a-InGaZnO4 (cooling rate 270 K/ps), O atom (bonded to 1 In, 1 Ga and 1 Zn at 1.79 to 2.13 Å), defect-free quenched configuration #3; HSE06 on r2SCAN geometries (remark: such values missed their lab check; a learned potential made the glass); oxygen-17 quadrupolar coupling C_Q 5.21 MHz
diamond cubic Si (Fd-3m), Te on Si's site next to a vacancy of Si, charge +1, spin 1/2, about Cs symmetry, nucleus: Si with 4 Si at 2.36 Å, 3.81 Å from the atom with the most spin; hybrid DFT (HSE06) (remark: the isotropic part lacks core polarization); Si-29 contact hyperfine constant -24.7 MHz; A_dip(²⁹Si) (A∥ = A_iso + 2A_dip) -4.76 MHz
F/α-cristobalite SiO2(101) at a coverage of 4.9 nm⁻², etch step (*O)3SiF + HF(g) + NH3(g) → (*O)2SiF2 + *OH + NH3(g) (HF breaking the Si-O back bond, with NH3 as the proton's relay), 1.63 nm² surface cell; r2SCAN+rVV10; outward dipole difference per cell, μ_final − μ_initial, between the surfaces after and before the step, with any gaseous product desorbed 0.08 e Å
amorphous In-Ga-Zn-O (In:Ga:Zn = 3:2:1), O atom (neighbours Ga at 2.04 Å (which has 5 O), In at 2.06 Å (6 O), In at 2.15 Å (6 O), In at 2.27 Å (5 O); 2.95 Å from the defect) at an O vacancy (charge +1; the missing O was bonded to 2 In and 2 Ga; nearest metals In at 2.1 Å, Ga at 2.3 Å, In at 2.3 Å, Ga at 2.4 Å and In at 3.0 Å); HSE06 on r2SCAN geometries (remark: not checked against measurements; a learned potential made the glass; it may ionize in a larger cell; this form is never the stable one in HSE06); isotropic ¹⁷O hyperfine constant a_iso -67.2 MHz; ¹⁷O hyperfine coupling A_xx (smallest-magnitude principal value) -61.2 MHz; intermediate-magnitude ¹⁷O A-tensor principal component -61.5 MHz; ¹⁷O hyperfine tensor eigenvalue of greatest magnitude -78.8 MHz
bare tungsten(110), tris(dimethylamino)silane adsorbed on a full inhibitor layer of aniline (bound by aniline → C6H6N* + ½ H2; 2.0 per nm²), 1.48 nm² supercell; transition-state theory on optB88-vdW//r2SCAN+rVV10 (remark: not checked against measurements; its electronic state is in doubt; with estimated vibrations); Arrhenius activation energy of molecular desorption at 250 °C 0.97 eV; log10 k_des (k_des in s⁻¹) for desorption of the intact molecule at 150 °C 6.8; log10 k_des (k_des in s⁻¹) for desorption of the intact molecule at 250 °C 9.0; log10 k_des (k_des in s⁻¹) for desorption of the intact molecule at 350 °C 10.5
decomposition of CO* into C* and O* over Ru(0001) with a pre-existing adlayer of 5.9 CO/nm², surface cell area 1.02 nm²; rev-vdW-DF2 (remark: not checked against measurements); reaction energy at infinite separation of the adsorbed species -0.09 eV
amorphous Al2O3 with 7.2 OH per nm², reaction [C2H3O2]* + WCl5 → Cl* + [C2H3O2]WCl4* at a full inhibitor layer of acetic acid (bound by AcOH + OH* → C2H3O2* + H2O; 5.4 per nm²), less one molecule per cell,, 1.11 nm² cell, gas at 10 Pa; transition-state theory on optB88-vdW//r2SCAN+rVV10 (remark: not checked against measurements; from a constrained structure, not a true saddle; one patch of a glass that a learned potential made; the reference layer relaxed to a lower form; the slab has a lower form; with estimated vibrations); E_a(from adsorbed state, 400 °C) in the Arrhenius rate law 1.84 eV; lg(k/s⁻¹) for the reaction starting from the adsorbed state, 400 °C -0.6; log10 of the reverse rate constant in s⁻¹ at 400 °C 8.2; log10(r_fwd / s⁻¹) per site at 400 °C, reverse reaction neglected -3.2
ZrCu2Cd (Fm-3m); RPBE; lattice parameter a 6.475 angstrom
[VO(NH3)(H2O)4]²⁺ complex in water, S = 1/2 state in an octahedral environment; B3LYP-D4/C-PCM with no outer waters; vanadium–ammonia bond length 2.100 angstrom; V–O(oxo) bond distance 1.575 angstrom; length of the shortest V–OH₂ bond 2.064 angstrom; longest V–OH2 bond length 2.243 angstrom
L12 Al3Sc (Pm-3m), Si on Sc's site; RPBE (remark: not checked against measurements); defect relaxation volume -0.4 Å3; slope of the defect formation energy versus biaxial strain in the (001) plane (tensile positive) 3 meV/%; strain derivative of the defect formation energy under uniaxial tension along [100] 1 meV/%
rupture of the silicon-silicon bond in SiH(OSiH3)(SiH3)-SiH3 (a molecular model of native oxide on Si) on attack by the OH⁻ ion in water, microsolvated by 3 extra waters, 1 mol/L etchant, associative route; ωB97M-V/SMD//B3LYP-D4 (remark: this method missed its lab check; in ωB97M-V/SMD it lies below a neighboring minimum, so is no barrier from that side); Gibbs free energy of the first transition state (Si-O bond formation and H transfer) relative to the separated reactants at 25 °C 33.1 kJ/mol
(0001) surface of wurtzite CoO bearing 5.7 bridging OH groups per square nanometre, representing cobalt native oxide, full inhibitor layer of pyridine (bound by pyridine → pyridine*), A = 1.40 nm², θ = 2.8 molecules nm⁻²; transition-state theory on r2SCAN+rVV10 (remark: this method missed its lab check on layers' densities and losses; this layer may not form); log10 k_des (k_des in s⁻¹) for desorption of the intact molecule at 150 °C -3.0; log10 k_des (k_des in s⁻¹) for desorption of the intact molecule at 250 °C 0.8; log10 k_des (k_des in s⁻¹) for desorption of the intact molecule at 350 °C 3.3; log10 k_des (k_des in s⁻¹) for desorption of the intact molecule at 450 °C 5.2
amorphous gallium-zinc oxide (1:2 Ga:Zn), O atom (bonded to 3 Ga and 1 Zn; to 3 Ga without the defect; 2.80 Å from the defect) at interstitial H (charge -1; as H on metal; nearest metals Ga at 1.6 Å, Zn at 1.8 Å, Zn at 2.8 Å, Ga at 2.9 Å and Ga at 2.9 Å); DFT (r2SCAN) (remark: such values missed their lab check; a learned potential made the glass; usually not the lowest form at this charge); oxygen-17 quadrupolar coupling C_Q 2.75 MHz; EFG tensor asymmetry 0.76
Sc2Ni2Sn (P4/mbm), r2SCAN structure; LAK; resistivity–mean free path product for transport along a, constant-λ approximation 19.7 ×10⁻¹⁶ Ω m²; (ρ₀λ)_c, constant mean free path 7.04 ×10⁻¹⁶ Ω m²; ρλ product (constant mean free path, from the direction-averaged conductivity) 12.3 ×10⁻¹⁶ Ω m²
single-layer WSe2 with an amorphous HfO2 overlayer, Hf atom (bonded to 1 F at 1.91 Å and 7 O at 2.06 to 2.66 Å; bonded to the added F; 2.7 Å into the amorphous HfO2 from the interface) at an O dangling bond (backed by one Hf) with F in place of the O (charge 0; 1.3 Å into the amorphous HfO2 from the interface) in a stack; HSE06 ΔSCF on HSE06+D3(BJ) geometries (remark: atoms' shifts narrowly missed their lab check; one small model of the interface; the frozen core made Hf's shifts 21% too large in test molecules); hafnium 4f binding energy minus its average over the interior of the amorphous HfO2 lacking the defect 0.15 eV
C6H6 adsorbed on Si-terminated tetragonal MoSi2(112), surface cell area 1.24 nm²; RPBE//rev-vdW-DF2 (remark: not checked against measurements; the surface itself rearranges; at best metastable in rev-vdW-DF2; a forced packing, past saturation; lies above a mixture of thinner and denser layers in rev-vdW-DF2); mean adsorption energy (per adsorbate, negative for favorable adsorption) at a surface density of 2.4 nm⁻² 1.95 eV
the reaction SiBrI2* → SiI2* + Br* on Si-terminated Mo3Si(110); harmonic transition-state theory on optB88-vdW//rev-vdW-DF2 (remark: the same calculation in rev-vdW-DF2 missed its lab check on barriers); base-10 logarithm of the forward reaction rate constant in s⁻¹ at 200 °C 8.5; base-10 logarithm of the forward reaction rate constant in s⁻¹ at 300 °C 9.3; base-10 logarithm of the forward reaction rate constant in s⁻¹ at 400 °C 9.8; lg(k_rev/s⁻¹) at 300 °C, site-normalised, unit coverages 9.4
amorphous Si3N4 network, reaction Si-N + NH3 → Si-NH2 + H-N of one molecule with one Si-N bond, for one 1.8 Å Si–N bond chosen for its low-energy transition state, attacked Si coordinated by 4 N, leaving N by 3 Si, Si–N–Si angles 114° and 115° to that bond; rev-vdW-DF2 on r2SCAN+rVV10 geometries (remark: barely checked against measurements; a learned potential made the glass; other bonds change too; probably about 0.2 eV too low, to judge by coupled cluster on molecules; the attacked bond doesn't fully break); transition-state energy relative to the gas-phase molecule and pristine glass 0.94 eV
RhCl(PF3) + N2H4 → Rh(NH2)2Cl(PF3) (gas phase, oxidative addition); r2SCAN-D4 on a saddle from the learned potential OrbMol-v2 (remark: not checked against measurements; DFT didn't confirm this saddle); electronic energy of the transition state for step 2 of 2 on the singlet pathway relative to the separated reactants -76.1 kJ/mol
gas-phase reaction e + SbCl2I → SbCl2 + I⁺ + 2e; CCSD(T)//ωB97X-D3(BJ) (remark: not checked against measurements); thermochemical onset at 0 K 12.35 eV
bare molybdenum(110), reaction pyrrole → C4H4N* + H* (by C-H scission), 1.12 nm² supercell; r2SCAN+rVV10 (remark: this method missed its lab check on barriers); surface reaction barrier starting from the adsorbed state 0.87 eV; energy of the transition state with respect to the separated reactants -1.63 eV
hexagonal Pt9Cu3B5 (#189), r2SCAN-optimized geometry; LAK; resistivity–mean free path product for transport along a, constant-λ approximation 58.8 ×10⁻¹⁶ Ω m²; (ρ₀λ)_c, constant mean free path 11.5 ×10⁻¹⁶ Ω m²; ρλ product (constant mean free path, from the direction-averaged conductivity) 24.9 ×10⁻¹⁶ Ω m²
Rh (Fm-3m), Ru on Rh's site at the 1/2⟨110⟩ edge dislocation, Burgers vector 1/2⟨110⟩, line along ⟨112⟩, glide plane (111), one defect per 9.3 Å of line; DFT-PBEsol; shortest bond length of Ru at the dislocation core 2.56 angstrom; Löwdin atomic charge of Ru at the dislocation core 0.18 e; core-centre distance of the minimum-energy site 4.8 angstrom; percentage excess in Voronoi volume at its preferred site in the pristine core -3.2 %
zinc-blende SiGe, (B_{Si}–V_{Si}) defect complex, an ordered alloy, charge -1, spin 1, about Cs symmetry, nucleus: Si with 4 Ge at 2.40 to 2.42 Å, 2.42 Å from the atom with the most spin, mean of 2 alike; DD-PBE0 on HSE06 geometries (remark: the isotropic part lacks core polarization); Si-29 contact hyperfine constant -12.6 MHz; A_dip(²⁹Si) (A∥ = A_iso + 2A_dip) -2.92 MHz